Within DFT (r2SCAN), YAl3O6 in C2/c is found to have an electron DOS mass m<sub>de</sub> of 0.52 mₑ, an effective density of states for electrons at T = 300 K of 9.4e+18 cm⁻³, an energy separation to the next conduction band of 1.03 eV, a m<sub>h</sub>* of 3.1 mₑ, an effective hole mass for density of states calculations of 4.2 mₑ and an effective density of states at the valence band edge at 300 K of 2.1e+20 cm⁻³.
Within DFT (r2SCAN), matlockite-type SrBrF is found to have an electron DOS mass m<sub>de</sub> of 0.55 mₑ, an effective density of states for electrons at T = 300 K of 1e+19 cm⁻³, an energy separation to the next conduction band of 0.16 eV, a m<sub>h</sub>* of 5.0 mₑ, an effective hole mass for density of states calculations of 8.6 mₑ and an effective density of states at the valence band edge at 300 K of 6.3e+20 cm⁻³.